First-principles data

1. CsAuF4 in C2/m: r2SCAN meta-GGA unit-cell parameter a 8.551 Å, unit-cell edge length b 12.68 Å, unit cell dimension c 5.386 Å
2. Ti3VO6 in Pm, Hf_Ti (site 2 of 3), 1 in 9: DFT (PBEsol) electronic DOS in a window of about ±0.4 eV centered on the Fermi energy 0.472 states/eV per atom, spin polarisation of the electronic states near the Fermi level -3.78 %, total spin moment per cell 2.68 μB, highest spin moment of any atom 1.458 μB
3. Rb2MgClBr3 in Immm, (1 0 0) slab, 12.5 Å film: HSE12+SOC electron affinity (EA) 1.66 eV
4. Sb3AsAg4Se8 in R-3m: r2SCAN meta-GGA electronic DOS in a window of about ±0.4 eV centered on the Fermi energy 0.141 states/eV per atom, E_mix (ref. SbAgSe2 and AsAgSe2, both R-3m) 8.059 meV atom⁻¹
5. K2AgCuTe2 in P-6m2, Hg_Ag, 1 in 4: WC calculated electronic gap between occupied and empty levels 0.000 eV
6. YScN2 in I4_1/amd: HSE06 hybrid DFT calculated E_g (direct) 0.997 eV, reciprocal of the direction-averaged inverse hole effective mass 0.355 m0
7. delafossite PdCoO2 in R-3m, Nb substituting for Pd, 1 in 7: DFT (PBEsol) electronic DOS in a window of about ±0.4 eV centered on the Fermi energy 0.372 states/eV per atom
8. Al4P2AsSb in P3m1: HSE06 hybrid DFT ΔE_f -0.53 eV/atom
9. AgZn4 in C2/m, (1 1 0) slab, 10.5 Å film: HSEsol E_vac − E_F 4.32 eV
10. Pd3In in Pm-3m: r²SCAN-L electronic DOS in a window of about ±0.4 eV centered on the Fermi energy 0.719 states/eV per atom
11. Cs2Li2HfSe4 in C222, neutral Li_Hf, 36-atom cell: HSE06 hybrid DFT mean radial shift ⟨Δr⟩ of the defect's first neighbours (negative if inward) -0.025 Å, max. displacement of host atoms 0.385 Å
12. Pd2PtGe2 in Cmc2_1, (1 0 0) slab, 3.8 Å film: HSE06 hybrid DFT (remark: doubtful: it includes the strain energy of another functional's geometry) E_surf 1.26 J m-2